DFT results

We ran r2SCAN on PbGe11O16 (C222) and found that its mean separation ⟨d⟩ between germanium and its 3 closest neighbors is 1.961 angstrom.
When SnGeSi7C3 (Cm, No. 8) is calculated with r2SCAN, the mean separation ⟨d⟩ between germanium and its 3 closest neighbors is 2.083 angstrom and the mean separation ⟨d⟩ between tin and its 3 closest neighbors is 2.444 angstrom.